{"formula": "chlorine impurity at the CSL Σ9 (114)[1-10] symmetric tilt boundary in fcc iridium", "case": "areal solute density 1/1.25 nm⁻²", "xc": "RPBE", "remark": "the same calculation in r2SCAN missed its lab check", "segregation energy at the most stable site, relative to a substitutional site in bulk Ir (negative = favorable segregation) [eV]": -2.00}